When hcp Al (P63/mmc) (-0.5% biaxial strain in the (0001) plane) is calculated with rVV10, the density of states within about 0.2 eV of the Fermi energy is 0.424 states/eV per atom, the mean Fermi velocity ⟨v_F⟩ is 14.79 10⁵ m/s, the E_strain is 0.359 meV/atom and the mean biaxial stress (tension positive) is -0.545 GPa.
We ran PBEsol+SOC on indium monobismuthide (P4/nmm) (+1.2% uniaxial deformation along [001]) and found that its density of states within about 0.2 eV of the Fermi energy is 0.188 states/eV per atom and its mean Fermi velocity ⟨v_F⟩ is 4.840 10⁵ m/s.